Simulation summary

GGA-PBE run on Ga3As2Sb (Imm2) (remark: doubtful) finished: modulus of rigidity (Hill average) = 35.38 GPa, modulus of elasticity (Hill average) = 87.30 GPa, νH = 0.234, empirically estimated Vickers hardness = 5.342 GPa, polycrystalline longitudinal elastic wave velocity vl = 4.438 km/s, polycrystalline transverse sound velocity = 2.616 km/s
GGA-PBEsol run on Ni4MgGe (P-6m2), at 5 GPa finished: lattice parameter along the a axis = 4.009 Å, c-axis lattice parameter = 4.915 Å, D_calc = 8.049 g/cm^3, average nearest-neighbor distance ⟨dNN⟩ = 2.353 Å, distance from magnesium to the closest atom in its first coordination shell = 2.315 Å, distance from Mg to its farthest first-shell neighbor = 2.628 Å
r²SCAN run on Mo3Cr3Si2 (R32) finished: calculated Eg = 0.0 eV
GGA-PBEsol run on orthorhombic perovskite RbNbO3, uniaxially strained by +2.4% along [001] (remark: doubtful) finished: calculated Eg = 2.3 eV
GGA-PBEsol run on Pb2ZrSnO6 (Amm2) finished: ΔE relative to the Pmm2 configuration = -9.386 meV atom⁻¹
GGA-PBEsol run on SiGe (Ama2), -1% uniaxial strain along [010] finished: atomic volume = 21 A^3/atom
GGA-PBE run on FePd2Pt (Fmmm), antiferromagnetic order between adjacent (010) planes finished: average DOS within approximately ±0.4 eV of the Fermi level = 1.064 states/eV per atom, maximum atom-resolved spin moment = 3.185 Bohr magnetons, energy relative to the ferromagnetically initialized state = 105.6 meV per Fe atom
revPBE run on FeNiB2 (Pmc21), +2.25% biaxial strain in the (001) plane, other dimensions held finished: calculated Eg = 0.0 eV
LDA run on CdZnSSe (P3m1), at 4 GPa (remark: without LO-TO splitting) finished: highest phonon wavenumber at q = 0 (without LO–TO splitting) = 307 cm⁻¹
PBE+D3(BJ) run on TiPtS2Se2 (P2/m), with the lattice vectors of SnPtS2Se2 (remark: doubtful) finished: average DOS within approximately ±0.2 eV of the Fermi level = 0.332 states/eV per atom
LDA run on Sc2TaNbO8 (Pnc2) (remark: doubtful: the result may have an error that comes from the set-up or the analysis) finished: electron effective mass m* = 1.05 m₀
vdW-DF2 run on TiTaW2Mo4 (P4/mmm) finished: formation energy = -0.1 eV/atom